When WOCl4 adsorbed on bare RuAl(110) (coverage 1.00 per nm², intact) is calculated with r2SCAN+rVV10 (remark: this method missed its lab check; at best metastable, as a reacted form is lower in r2SCAN+rVV10), the adsorption energy (negative if bound) is -3.54 eV.
When tBuNH2 adsorbed on bare TiN(100) (0.86 intact molecules per nm²) is calculated with rev-vdW-DF2 (remark: the same calculation in r2SCAN+rVV10 missed its lab check), the adsorption energy (negative if bound) is -1.07 eV.
We ran HSE06-D3//r2SCAN+rVV10 on atomic Cl adsorbed on hydroxylated bixbyite In2O3(111), with 3.4 bridging OH per nm² (coverage 0.56 per nm²) (remark: not checked against measurements; the program warned about an electronic state; a self-trapped state could be lower; the gap nearly closes, so it's sensitive to the cell and method) and found that its adsorption energy (negative if bound) is -0.85 eV and its E_ads (vs. ½ Cl₂) is 0.46 eV.
When N₂H₄/h-BN (freestanding monolayer) (0.74 intact molecules per nm²) is calculated with RPBE-D3//r2SCAN+rVV10 (remark: not checked against measurements), the adsorption energy (negative if bound) is -0.22 eV.
We ran rev-vdW-DF2 on Hf(OEt)4 adsorbed on bare Mo(110) (0.65 intact molecules per nm²) (remark: the same calculation in r2SCAN+rVV10 missed its lab check; counts from the monomer, though the vapour can be largely dimers) and found that its adsorption energy (negative if bound) is -3.19 eV.
We ran optB88-vdW//rev-vdW-DF2 on C2H4 adsorbed on Al-terminated θ-CuAl2(001) precovered with 10.9 N per nm² (1.46 nm² cell) (remark: the same calculation in rev-vdW-DF2 missed its lab check on clean surfaces; the surface itself rearranges; may include a further rebuilding of the surface) and found that its adsorption energy E_ads (negative = bound) is -0.59 eV and its E_ads − E_ads(clean surface), positive if weaker is 0.65 eV.
We ran r2SCAN+rVV10 on NMe3 adsorbed on α-cristobalite SiO2(101) with 4.9 single silanols per nm² (0.61 intact molecules per nm²) (remark: this method missed its lab check) and found that its adsorption energy (negative if bound) is -0.87 eV.
We ran ωB97M-V//r2SCAN+rVV10 on bis(1-dimethylamino-2-methyl-2-propoxo)tin adsorbed on hydroxylated α-Al2O3(0001), with 15.3 bridging OH per nm² (0.73 intact molecules per nm²) (remark: not checked against measurements; partly dissociated, with a bond stretched by over 18%) and found that its adsorption energy (negative if bound) is -1.54 eV.
When SiF2 adsorbed on Si(100)-(2×1), with one Cl on each dimer atom (coverage 0.85 per nm², intact) is calculated with RPBE-D3//r2SCAN+rVV10 (remark: not checked against measurements; at best metastable, as a reacted form is lower in r2SCAN+rVV10), the adsorption energy (negative if bound) is -0.17 eV.
We ran r2SCAN+rVV10 on CHF₃ adsorption on hydroxylated hexagonal La₂O₃(0001), OH coverage 10.0 nm⁻² (0.83 intact molecules per nm²) (remark: not checked against measurements; one of several forms of this termination; the surface is metastable, as it has a lower form) and found that its adsorption energy (negative if bound) is -0.47 eV.
We ran ωB97M-V//r2SCAN+rVV10 on Hf(NMe2)4 adsorbed on 4H-SiC(0001), with one H on each top Si atom (coverage 1.02 per nm², intact) (remark: not checked against measurements) and found that its adsorption energy (negative if bound) is -0.74 eV.
We ran rev-vdW-DF2 on Rh(111) with adsorbed NH₃ and no other surface species or termination layer (1.01 intact molecules per nm²) (remark: the same calculation in r2SCAN+rVV10 missed its lab check) and found that its adsorption energy (negative if bound) is -1.15 eV.